DFT results

La2PtSi (space group Amm2)
functional: r²SCAN
plasma frequency: 2.56 eV
rms Fermi velocity: 3.88 ×10⁵ m/s
resistivity times mean free path: 32.7 ×10⁻¹⁶ Ω m²
lowest plasma frequency: 2.08 eV
highest plasma frequency: 3.12 eV
resistivity times mean free path along best axis: 24.5 ×10⁻¹⁶ Ω m²

Al$_8$ScLa$_7$O$_{24}$ (space group Pm-3m)
functional: r²SCAN
volume: 10.7 Å³/atom

NpPbLi$_2$Cl$_8$ (space group P-1)
functional: r2SCAN+U
site moments (Np): 2.87 μB

CuAu-ordered CuInS2 (space group P-4m2)
functional: r²SCAN
band centre from the valence band top (filled shells, S 3p): -4.09 eV